Relaxed structures from a DFT study of cleavage through a sheet of Nb on Ru sites in the (0001) plane of Ru (P63/mmc); 3.95 Nb per nm² or 1 per 4 primitive cells of the plane, neutral cell, cut between atomic planes 2.13 Å apart

They can include metastable forms, forms that only their symmetry keeps from distorting, and reference structures, such as a clean host or a free molecule. Many lattices were held, and may come from another functional. Learned potentials proposed many of the starting structures, and made any amorphous part.

A slab (1 Nb and 31 Ru atoms), relaxed in r2SCAN with the first 8 atoms held:
32
Lattice="5.4084 0 0 2.7042 4.6838 0 0 0 27.4" pbc="T T F"
Ru 1.353 0.78 12.641
Ru 4.057 0.78 12.641
Ru 2.705 3.122 12.641
Ru 5.41 3.122 12.641
Ru 2.705 1.561 14.771
Ru 5.41 1.561 14.771
Ru 4.057 3.903 14.771
Ru 6.762 3.903 14.771
Ru 2.704 1.562 6.336
Ru 5.41 1.562 6.336
Ru 4.057 3.903 6.342
Ru 6.762 3.902 6.336
Ru 1.353 0.779 8.375
Ru 4.057 0.78 8.382
Ru 2.706 3.123 8.375
Ru 5.409 3.123 8.375
Ru 2.704 1.562 10.517
Ru 5.41 1.562 10.517
Ru 4.057 3.903 10.52
Ru 6.762 3.902 10.517
Ru 1.353 0.761 16.88
Ru 4.057 0.78 16.903
Ru 2.722 3.132 16.88
Ru 5.393 3.132 16.88
Ru 2.715 1.556 19.021
Ru 5.4 1.556 19.021
Ru 6.762 3.914 19.021
Ru 4.057 3.903 19.077
Ru 1.353 0.772 21.109
Ru 2.713 3.127 21.109
Ru 5.402 3.127 21.109
Nb 4.057 0.78 21.195

A periodic cell of the crystal with a sheet of the guest (NbRu31), relaxed in r2SCAN:
{"group": "P-6m2", "cell": {"a": 5.408, "c": 17.089}, "sites": [["Nb", "1c", "1/3", "2/3", 0], ["Ru", "1d", "1/3", "2/3", 0.5], ["Ru", "2g", 0, 0, 0.1247], ["Ru", "2g", 0, 0, 0.3757], ["Ru", "2h", "1/3", "2/3", 0.2503], ["Ru", "3j", 0.331, 0.1655, 0], ["Ru", "3k", 0.3326, 0.1663, 0.5], ["Ru", "6n", 0.0003, 0.5001, 0.3758], ["Ru", "6n", 0.3293, 0.1647, 0.252], ["Ru", "6n", 0.5023, 0.0046, 0.1283]]}
